Computed values

4H-SiC, substitutional O impurity at the C site paired with a Si-on-C antisite, 4H polytype, charge 0, on the C site with 4 Si at 1.89 Å, atom: O with 2 Si at 1.67 Å, part of the defect
functional: PBEsol ΔSCF on r2SCAN geometries
remark: such values missed their lab check
O 1s XPS chemical shift vs. O on the C site (q = +2): -2.62 eV

fragmentation of the vapor-phase Pt(CO)₂(py) complex on electron capture into a Pt(CO)₂⁻ ion and a pyridine molecule, py: pyridine
functional: PBE0-D3(BJ)//ωB97X-D3(BJ)
remark: not checked against measurements
thermochemical threshold at 0 K: -0.41 eV

SiH₂Cl₂* dissociation to SiH₂Cl* + Cl* on the (112) face of Si-terminated tetragonal WSi₂ carrying 4.0 N(CH₃)₂ per nm², A = 1.24 nm²
functional: RPBE//rev-vdW-DF2
remark: not checked against measurements
surface reaction energy ΔE, each adsorbate in its own cell: 0.02 eV

(2×2)-O/Ru(0001) (0.25 ML, hcp hollow), surface Ru atom (bonded to H and 9 Ru; 1.2 Å below the adsorbate-free surface's top heavy atom; one of 2 alike) beside intact adsorbed ZnEt2, surface coverage 0.57 nm⁻²
functional: r2SCAN ΔSCF on r2SCAN+rVV10 geometries
remark: its lab check passed, but had no case like this; at best metastable, as a reacted form is lower
E_B(Ru 3d5/2) (E_F = 0, calibrated to one experimental line): 279.56 eV
E_B(Ru 3d5/2) − E_B(substrate Ru 3d5/2): -0.43 eV
initial-state component of the Ru 3d5/2 binding energy shift with respect to the substrate line: -0.40 eV
final-state component of the Ru 3d5/2 CLS (referenced to the substrate line): -0.03 eV

single C atom on free-standing 1H-MoS₂ (monolayer), two S vacancies, one per face, at the shortest possible distance
functional: RPBE-D3(0) on r2SCAN+rVV10 geometries
remark: barely checked against measurements
binding energy E_b at the lowest-energy site (with respect to the isolated atom, positive for binding): 7.71 eV

vapor-phase ligand metathesis of SnH₃Cl with BH₃ giving SnH₄ and BH₂Cl
functional: transition-state theory with Eckart tunneling on PW6B95-D3(BJ)//ωB97X-D3(BJ)
remark: not checked against measurements; overstated, as the saddle lies below the reactants
log10(k_∞/cm³ molecule⁻¹ s⁻¹) at 100 °C: -12.4
log10(k_∞/cm³ molecule⁻¹ s⁻¹) at 200 °C: -12.5
log10(k_∞/cm³ molecule⁻¹ s⁻¹) at 300 °C: -12.5
log10(k_∞/cm³ molecule⁻¹ s⁻¹) at 400 °C: -12.5

bare TiN(100) surface, ordered monolayer of the phosphonic acid C7H9O3P (R-PO(OH)2 → RPO3H* + ½ H2, R = benzyl), 3.74 × 10¹⁴ molecules/cm², 1 per cell
functional: optB88-vdW on rev-vdW-DF2 geometries
remark: not checked against measurements; noisy by about 0.05 eV
bare-surface work function Φ_0: 3.20 eV

reactant complex of the gas-phase protolysis WH2Cp2 + CH3CH2OH → WH(CH3CH2O)Cp2 + H2, multiplicity = 1
functional: ωB97X-D3(BJ)
W–H distance (bond broken in the reaction): 1.71 Å
W-H Mayer bond order (bond broken by the reaction): 0.87
H–O distance (bond broken in the reaction): 0.98 Å
H-O Mayer bond order (bond broken by the reaction): 0.92
W–O distance (bond formed in the reaction): 3.70 Å
W-O MBO (bond formed on reaction): 0.00